Calculated properties

crystal & symmetry & case & functional & result \\
\hline
B$_{4}$C$_{3}$ & R$\bar{3}$m & - & r²SCAN & enthalpy of formation 0.4 eV/atom \\
YCo$_{2}$B$_{2}$ & I4/mmm & - & PBEsol & total magnetic moment per atom 0.0 μ_B/atom \\
MgBe$_{7}$Te$_{8}$ & Cmc2$_{1}$ & - & MPB, on r²SCAN+rVV10 with the gap of HSE06 & shortest wavelength with anomalous dispersion in a waveguide 637 nm \\
SrCaMn$_{2}$Bi$_{2}$H$_{2}$ & P3m1 & - & HSE06 & enthalpy of formation -0.5 eV/atom \\
La$_{3}$Sc$_{2}$Al$_{3}$O$_{12}$ & Ia$\bar{3}$d & temperature: 300 & r²SCAN & largest principal value of the r2SCAN BTE lattice thermal conductivity tensor at 300 K 6.98 W/mK; κ$_{L}$ (avg., isotopically pure, 300 K, r2SCAN-BTE) 7.14 W/mK; 4ph scattering rate Γ$_{4ph}$ normalised by the total rate for heat-carrying modes at 300 K (BTE with r2SCAN force constants) 3.4 %; Λ at κ$_{cum}$/κ$_{L}$ = 0.5 (r2SCAN phonon BTE, 300 K) 215.3 nm; r2SCAN phonon thermal conductivity in the a direction at 300 K from Boltzmann transport theory 6.98 W/mK; b-axis lattice thermal conductivity at 300 K from the Boltzmann transport equation with r2SCAN 6.98 W/mK \\
Ca$_{3}$NdO$_{4}$ & Pm$\bar{3}$m & - & r²SCAN & mass density 4.73 g/cm3; E$_{hull}$ (compound itself excluded from the hull) 76 meV/atom; density of states at the Fermi level 0.18 per eV per atom \\
InTaO$_{4}$ & I4$_{1}$md & temperature: 300 & r²SCAN & phonon thermal conductivity along the c axis at 300 K from r2SCAN Boltzmann transport calculations 11.35 W/mK \\
CdZn$_{2}$TeI$_{2}$Br$_{2}$ & I$\bar{4}$m2 & - & r²SCANh & enthalpy of formation -0.8 eV/atom \\
FeThTe & F$\bar{4}$3m & - & r²SCAN & total magnetic moment per atom 0.0 μ_B/atom \\
Cs2VO3 & Cmcm & - & r²SCAN+U & bulk elastic modulus 35 GPa \\
Sb$_{4}$B$_{2}$O$_{9}$ & P2$_{1}$ & - & HSE06 & static k value 31 \\
infinite-layer LaNiO$_{2}$ & - & - & r²SCAN+U & bulk elastic modulus 155 GPa \\
LaWB$_{4}$ & Pbam & - & r²SCAN & shear elastic modulus 172 GPa; Young's modulus 402 GPa \\
NaSbO$_{2}$ & Cc & - & r²SCAN+rVV10 & shear elastic modulus 21 GPa; Young's modulus 54 GPa \\
PtGeS & Pca2$_{1}$ & carriers: electrons & HSE06 with spin-orbit coupling where it matters, over all directions & electron effective mass 0.27 m_e \\
Cu$_{2}$ZnGaSi$_{2}$P$_{3}$S$_{3}$ & P3$_{1}$ & - & r²SCAN & V/N 18 Å³/atom \\
SrPb$_{4}$Se$_{5}$ & I4/m & temperature: 600, bands: hse06, carriers: electrons, doping: 19 & strained cells' levels (r²SCAN, without spin-orbit coupling) & electron deformation potential 1.2 eV \\
Cd2TaN3 & Cmc21 & - & HSE06 & calculated minimum direct band gap 2.95 eV \\
AcAs & Fm$\bar{3}$m & (100) facet & r²SCAN & IP 3.7 eV \\
CuGa$_{4}$ & I4/mmm & - & vdW-DF-cx & enthalpy of formation 0.0 eV/atom \\
PdBi$_{3}$ & Im$\bar{3}$ & - & r²SCAN+rVV10 & enthalpy of formation -0.1 eV/atom \\
Cs$_{3}$SrSiS$_{4}$Br & P2$_{1}$/c & temperature: 300 & r²SCAN & largest principal value of the r2SCAN BTE lattice thermal conductivity tensor at 300 K 0.26 W/mK; κ$_{L}$ (avg., isotopically pure, 300 K, r2SCAN-BTE) 0.23 W/mK; 4ph scattering rate Γ$_{4ph}$ normalised by the total rate for heat-carrying modes at 300 K (BTE with r2SCAN force constants) 23.2 %; Λ at κ$_{cum}$/κ$_{L}$ = 0.5 (r2SCAN phonon BTE, 300 K) 1.6 nm; r2SCAN phonon thermal conductivity in the a direction at 300 K from Boltzmann transport theory 0.17 W/mK; b-axis lattice thermal conductivity at 300 K from the Boltzmann transport equation with r2SCAN 0.24 W/mK \\
Ge$_{3}$Ir$_{2}$S$_{3}$ & R$\bar{3}$ & - & r²SCAN+rVV10 & calculated minimum direct band gap 0.39 eV \\
Mn$_{2}$Al$_{8}$C$_{5}$ & R$\bar{3}$m & - & r²SCAN & total magnetic moment per atom 0.0 μ_B/atom \\